Simulation summary

Q: What does DFT-r2SCAN give for the (10-10) surface of Y4Mn3Al5 (P-6m2)?
A: The surface energy is 1.26 J/m2.

Q: What does r2SCAN+U give for Al2Mo4O9 (P-3)?
A: The volume is 10.7 Å³/atom.

Q: What does DFT-r2SCAN give for TiTa7Fe4Ir6Sn8 (P-4m2)?
A: The largest atomic moment is 2.00 μB, the magnetisation is 0.00 T and the size of the spin polarisation at Fermi level is 0.00 %.

Task: estimate the DFT-r2SCAN result for BaZrWN4 (C2/m).
Answer: net moment 0.00 μB/atom

Task: estimate the r2SCAN+rVV10 result for LaAl2PBr6 (Ccce).
Answer: calculated least direct gap 3.21 eV

Q: What does r2SCAN+U give for Ga3MoO6 (R-3)?
A: The bulk modulus is 225 GPa.

Q: What does r2SCAN+rVV10 give for La2Th2Pu (R-3m)?
A: The shear modulus is 28.5 GPa and the Young's modulus is 66.4 GPa.

Q: What does DFT-HSE06 give for TlZr3F13 (P-3m1)?
A: The calculated band gap is 5.97 eV.

Q: What does r2SCAN+DMFT at 600 K with a fixed double counting give for Fe2Rh3Si (P4/mmm) (double counting: fixed, bands: r2scan, kelvin: 600)?
A: The magnetic ions' share of the states at the poorer edge of the gap by DMFT, taken as 0 if there is no gap or a wide band sets it is 0.00 % and the mean lasting moment of the Fe atoms by DMFT is 2.70 μB.

Q: What does DFT-r2SCAN give for ScNbFe2SiP (P4/nmm)?
A: The energy of formation is -0.79 eV/atom.

Q: What does r2SCAN+rVV10 give for TiSiOF6 (R3c)?
A: The density is 2.68 g/cm³, the energy above competing phases is 33 meV/atom and the cohesive energy is 5.45 eV/atom.

Task: estimate the r2SCAN+U result for NiSi2O5 (C2/c).
Answer: volume 10.6 Å³/atom

Q: What does r2SCAN+rVV10 give for Ta3Ir3Bi2 (Amm2)?
A: The energy of formation is -0.29 eV/atom.

Task: estimate the r2SCAN+rVV10 result for BiGa3O6 (Pbcm).
Answer: density 7.90 g/cm³, energy above competing phases 23 meV/atom and cohesive energy 4.81 eV/atom

Q: What does DFT-HSE06 give for CoSiO4 (I-4)?
A: The largest atomic moment is 3.17 μB, the magnetisation is 0.00 T and the lead of parallel spins over the best other order is -22 meV per magnetic atom.

Q: What does r2SCANh give for GaTi2TaO8 (P2_1/m)?
A: The net moment is 0.00 μB/atom.

Q: What does DFT-r2SCAN give for the (110) surface of Mn5PdPt4 (C2/m)?
A: The surface energy is 2.08 J/m2.

Q: What does DFT-r2SCAN give for LaNdAl2O6 (I-42m) (remark: 4f moments left out)?
A: The net moment is 0.00 μB/atom.

Q: What does DFT-r2SCAN give for CoSnGe (P2_1)?
A: The energy of formation is 0.02 eV/atom.

Task: estimate the DFT-r2SCAN result for Cu2Be2GeO5 (Cmc21).
Answer: volume 9.6 Å³/atom

Task: estimate the r2SCAN+D4 result for CN2S2Cl2 (P2_1/m).
Answer: density 2.20 g/cm³ and energy above competing phases 234 meV/atom

Task: estimate the r2SCAN+rVV10 result for the (001) facet of MnAlO3(OH) (Pm) (remark: may be polar).
Answer: surface energy 1.58 J/m2

Q: What does DFT-r2SCAN give for MgB (Cmcm)?
A: The net moment is 0.00 μB/atom.

Task: estimate the DFT-r2SCAN result for Ca4P2Te (Pnma).
Answer: net moment 0.00 μB/atom

Task: estimate the r2SCAN+D4 result for HgSb2 (I4_122).
Answer: energy of formation 0.07 eV/atom

Task: estimate the DFT-r2SCAN result for VMn3C (Pm-3m).
Answer: bulk modulus 114 GPa

Task: estimate the DFT-r2SCAN result for Lu2MoFe3 (R-3m).
Answer: bulk modulus 114 GPa

Task: estimate the r2SCAN+DMFT at 600 K with J = 0.9 eV and a fixed double counting result for 1T-VSe2 (P-3m1) (j: 0.9, double counting: fixed, bands: r2scan, kelvin: 600).
Answer: magnetic ions' share of the states at the poorer edge of the gap by DMFT, taken as 0 if there is no gap or a wide band sets it 0.00 %

Task: estimate the DFT-r2SCAN result for SrMnN2 (P4/nmm).
Answer: calculated band gap 0.00 eV

Q: What does DFT-r2SCAN give for RaAu2S2 (I4_1/amd)?
A: The volume is 28.7 Å³/atom.

Q: What does DFT-r2SCAN give for Nb8Mn12Be3Al (P2/m)?
A: The volume is 13.9 Å³/atom.

Task: estimate the DFT-r2SCAN result for FeCr3O8 (Cmmm).
Answer: energy of formation -1.99 eV/atom